Calculated properties

At the DD-PBE0 on HSE06 geometries level, W on Al's site in wurtzite AlN (P63mc) (charge -1, spin 2, about Cs symmetry, nucleus: Al with 4 N at 1.83 to 1.90 Å, 3.32 Å from the atom with the most spin, mean of 2 alike) (remark: sensitive to the k-mesh; the isotropic part lacks core polarization) shows an a_iso(²⁷Al) of 9.52 MHz and a b(²⁷Al) = (A_∥ − A_iso)/2 of 0.51 MHz.
According to PBEsol on HSE06 geometries, the Zr_Al–H_i pair in α-aluminum oxide (charge +1, spin 1/2, about C1 symmetry, nucleus: Al with 6 O at 1.83 to 2.04 Å, 3.36 Å from the atom with the most spin) (remark: this charge is never the stable one; the isotropic part lacks core polarization) has an a_iso(²⁷Al) of 11.4 MHz and a b(²⁷Al) = (A_∥ − A_iso)/2 of 1.49 MHz.